First-principles data

Calculations on Hf3Zr3GeSb2 (P-62m) with DFT (r2SCAN) yield an interband imaginary permittivity ε″ at 0.5 eV of 33, an interband imaginary permittivity ε″ at 0.75 eV of 39, an interband imaginary permittivity ε″ at 1 eV of 30, an interband imaginary permittivity ε″ at 1.25 eV of 40, an interband imaginary permittivity ε″ at 1.5 eV of 33 and an interband imaginary permittivity ε″ at 2 eV of 25.
Calculations on monoclinic InTe2Se (P21/m) with r2SCAN+rVV10 yield an interband imaginary permittivity ε″ at 0.5 eV of 15, an interband imaginary permittivity ε″ at 0.75 eV of 10, an interband imaginary permittivity ε″ at 1 eV of 7.3, an interband imaginary permittivity ε″ at 1.25 eV of 11, an interband imaginary permittivity ε″ at 1.5 eV of 14 and an interband imaginary permittivity ε″ at 2 eV of 17.
With DFT (r2SCAN), we obtain for tetragonal V5SiC2 (I4/mcm) an interband imaginary permittivity ε″ at 0.5 eV of 63, an interband imaginary permittivity ε″ at 0.75 eV of 47, an interband imaginary permittivity ε″ at 1 eV of 42, an interband imaginary permittivity ε″ at 1.25 eV of 38, an interband imaginary permittivity ε″ at 1.5 eV of 32 and an interband imaginary permittivity ε″ at 2 eV of 26.
With DFT (r2SCAN), we obtain for tetragonal Pt3NiLa2Sb4 (P-4m2) an interband imaginary permittivity ε″ at 3 eV of 12 and an interband imaginary permittivity ε″ at 5 eV of 8.2.
With DFT (r2SCAN), we obtain for orthorhombic Ru2MoNb3 (Cmmm) an interband imaginary permittivity ε″ at 3 eV of 27 and an interband imaginary permittivity ε″ at 5 eV of 20.
With DFT (r2SCAN), we obtain for cubic InAg4Y (F-43m) an interband imaginary permittivity ε″ at 3 eV of 8.7 and an interband imaginary permittivity ε″ at 5 eV of 3.6.
Calculations on hexagonal Rh6PrGe4 (P-6m2) with DFT (r2SCAN) yield an interband imaginary permittivity ε″ at 3 eV of 15 and an interband imaginary permittivity ε″ at 5 eV of 9.5.
Calculations on tetragonal Sn3Ru4Hf (I4/mmm) with DFT (r2SCAN) yield an interband imaginary permittivity ε″ at 0.5 eV of 33, an interband imaginary permittivity ε″ at 0.75 eV of 26, an interband imaginary permittivity ε″ at 1 eV of 17, an interband imaginary permittivity ε″ at 1.25 eV of 14, an interband imaginary permittivity ε″ at 1.5 eV of 15 and an interband imaginary permittivity ε″ at 2 eV of 18.